Computed values

[DFT-r2SCAN] tetragonal sodium aluminum hexafluoride in #139, at 20 GPa: calculated smallest direct gap = 6.710 eV
[DFT-PBEsol] Ca3IrO6 in Fm-3m (remark: doubtful): heat of formation = -2.03 eV atom⁻¹
[rev-vdW-DF2] rhombohedral VHfNbS6 in #146: magnetic moment per atom = 0.18 Bohr magnetons per atom
[MACE-MPA-0 (machine-learned potential)] tetragonal YRh2GaSi in #129: atomic volume = 17.3 Å^3/atom
[optB88-vdW] trigonal Au3NiIn2 in #156 (remark: doubtful: it includes the strain energy of another functional's geometry): heat of formation = 0.10 eV atom⁻¹
[OFR2] CsNa2Au3Sb2 in R-3m: optical absorption threshold at 10 per micron = 1.195 eV, reflectance at 589 nm = 48.58 %, real refractive index (589 nm) = 3.645, absorption index k at 589 nm = 2.604, real refractive index (193 nm) = 1.162, absorption index k at 193 nm = 1.326
[DFT-PBEsol] tetragonal Ga3PAs2 in #119: atomic volume = 21.8 Å^3/atom
[CHGNet 0.3.0 (machine-learned potential)] monoclinic Na2NiPbO4 in #10: G_VRH = 34.54 GPa, E_Hill = 90.40 GPa, ν (Hill average) = 0.308, polycrystalline longitudinal sound velocity = 4.461 km s⁻¹, S-wave velocity of the polycrystalline material = 2.348 km s⁻¹, θD from the mean sound velocity = 337.2 K
[LAK] SrCaSnO4 in Cmcm: calculated energy band gap = 3.91 eV
[MS-B86bl] Mo4AgGeC2 in P-6m2: atomic volume = 13.6 Å^3/atom
[DFT-PBEsol] monoclinic Fe2Co2Ni5 in #12: near-Fermi-level density of states (DOS, window half-width ≈ 0.2 eV) = 1.010 states/eV per atom, spin polarization near the Fermi level = -66.93 %, largest local magnetic moment (spin contribution) = 2.615 Bohr magnetons
[rMS-RPBEl] monoclinic ordered Sn2Ge0.5Si0.5C in #6, +3% uniaxial strain along [100]: near-Fermi-level density of states (DOS, window half-width ≈ 0.2 eV) = 0.223 states/eV per atom
[DFT-r2SCAN] orthorhombic Ta11Mo in #65: atomic volume = 17.9 Å^3/atom
[DFT (LDA)] cubic elemental rhodium in #225, +1% biaxial strain in the (110) plane: near-Fermi-level density of states (DOS, window half-width ≈ 0.2 eV) = 1.361 states/eV per atom, mean Fermi speed = 5.922 10⁵ m/s
[r²SCAN-L] cubic Co8Fe4GaSi3 in #221: atomic volume = 11.1 Å^3/atom
[MACE-MPA-0 (machine-learned potential)] hexagonal HgCoS2 in #194 (remark: doubtful: it relaxed to a cell whose proportions differ from the given one's by over 8%): bulk modulus K = 37 GPa